First-principles data

DFT (r2SCAN) gives Mn3Ni4Al (I4/mmm) a shortest Mn–Ni bond length of 2.51 Å and a shortest Ni–Al bond length of 2.51 Å.
DFT (r2SCAN) gives monoclinic RuPu₃Rb₂O₁₂ (#3) a shortest Ru–O bond length of 1.84 Å, a shortest Pu–O bond length of 1.95 Å and a shortest Rb–O bond length of 3.02 Å.